formula	space group	functional	result
CaNiRuGa2	I-4m2	DFT (r2SCAN)	K0 92 GPa
Ni2PdPt3	P4/mmm	DFT (r2SCAN)	V/N 13.8 Å^3/atom
MgAl2I8	C2/m	r2SCAN+rVV10	n-type DOS effective mass 1.0 m₀; CB effective density of states at 300 K 2.6e+19 cm^-3; gap to the next-higher conduction band 0.58 eV; hole mass 1.9 m₀; hole DOS mass mdh 3.6 m₀; valence-band effective DOS at 300 K 1.7e+20 cm^-3
Cu5Au3Zn3	Cm	DFT (r2SCAN)	worst-axis ρ0λ 15.7 ×10⁻¹⁶ Ω m²
BaCuF4	Cmc21	r2SCAN shifted to the HSE06 gap	long-wavelength index of refraction 1.55; ε_inf 2.40; refractive index at 589 nm 1.56; long-wavelength Δn 0.064; birefringence Δn at 589 nm 0.071; constringence 57
LaInAl3	Imma	DFT (r2SCAN)	free-carrier plasma frequency 4.20 eV; r.m.s. Fermi speed 6.49 ×10⁵ m/s; λ × ρ0 19.7 ×10⁻¹⁶ Ω m²; minimum plasma frequency 3.42 eV; maximum plasma energy ħω_p 5.30 eV; ρ0λ along the best axis 13.9 ×10⁻¹⁶ Ω m²
TmMn6Ge6	P6/mmm	DFT (r2SCAN)	real part ε1 of the complex permittivity for 633 nm light 4.7; imaginary dielectric function ε2(633 nm) 25
Ti4Nb2In3N3	C2/c	DFT (r2SCAN)	avg. Bader charge (Ti) 1.43 e; avg. Bader charge (Nb) 1.04 e; avg. Bader charge (In) -0.72 e; avg. Bader charge (N) -1.87 e